Calculated properties

ordered Hf₀.₂Zr₀.₄Ti₀.₄N in R3m (biaxial ε_∥ = +0.75%, (0001) plane) was studied in PBEsol, where its atomic volume equals 11 A^3/atom.
cubic strontium titanium oxide (+1% (001) biaxial strain, out-of-plane dimension fixed) was studied in SevenNet-l3i5+D3(BJ) (machine-learned potential), where its strain energy E_s equals 3.052 meV per atom and its mean in-plane normal stress in the tension-positive convention equals 3.959 GPa.
Within PET-OMat-S (machine-learned potential), Au₃Cu₃Sn₂ in Amm2 is found to have an E_form of 0.0 eV atom⁻¹.
NbWV2O8 in Cmm2 was studied in PBEsol, where its atomic volume equals 11 A^3/atom.
HfNbN₂ in P4/mmm (lattice fixed to that of HfZrN₂) was studied in PBEsol, where its C33 equals 507.9 GPa, its C44 equals 104.5 GPa, its polycrystalline Poisson's ratio ν (Hill average) equals 0.259, its v_L (polycrystal) equals 6.267 km s⁻¹, its polycrystalline transverse sound velocity equals 3.574 km s⁻¹ and its Θ_D (elastic) equals 523.0 K.
Ag₃Cu₃Sn₂ in Pm (uniaxially strained by +0.8% along [001]) was studied in PBEsol, where its atomic volume equals 16 A^3/atom.
Within r2SCAN, a two-dimensional (2D) nanosheet of YNbSe₆ (remark: doubtful: it includes the strain energy of another functional's geometry) is found to have an E_form of -1.0 eV atom⁻¹.
Within rVV10, GeIn3SbSe7 in P3m1 (on the lattice of GeBi3SbSe7) is found to have a mean NN distance of 2.830 Å and an average distance from the In site to its 6 nearest neighbors of 2.907 Å.